DFT results

the loss of H2O from TaF5(OH2) to give TaF5 in the gas phase was studied in PBE0-D3(BJ)//ωB97X-D3(BJ) (remark: not checked against measurements), where its bond dissociation energy at 0 K equals 0.83 eV. Within r2SCAN meta-GGA, an O atom (bonded to 2 In, 1 Ga and 1 Zn; 3.38 Å from the defect) at an O vacancy holding one H (charge +1; as H on metal; the missing O was bonded to 1 In, 1 Ga and 2 Zn; nearest metals Zn at 2.1 Å, Ga at 2.1 Å, In at 2.1 Å, Zn at 2.3 Å and Zn at 3.3 Å) in amorphous InGaZnO4 (remark: such values missed their lab check; a learned potential made the glass) is found to have a quadrupole coupling C_Q of ¹⁷O of 3.35 MHz and a field-gradient asymmetry η of 0.53. Within r2SCAN meta-GGA, an O atom (bonded to 1 In and 2 Ga; 3.27 Å from the defect) at an O vacancy (charge +2; the missing O was bonded to 1 In, 1 Ga and 1 Zn; nearest metals Ga at 2.1 Å, Zn at 2.1 Å, In at 2.3 Å, In at 3.7 Å and In at 3.8 Å) in amorphous In-Ga-Zn-O (In:Ga:Zn = 2:1:1) (remark: not checked against measurements; a learned potential made the glass; without the cell's charged background, about 0.2 eV higher per unit of positive charge; with the core hole its sign may differ) is found to have an initial-state O 1s binding-energy shift (relative to its element's mean in the defect-free film) of 0.66 eV and an initial-state O 1s binding-energy shift (relative to the same atom without the defect) of 0.36 eV. Within DFT-LDA, wurtzite GaN doped with 16.7% Gd on the cation sites ((0001)-oriented film at +3% biaxial strain, single Ga40Gd8N48 special quasirandom structure) (remark: not checked against measurements) is found to have a longitudinal sound speed along c at open circuit of 6.55 km/s.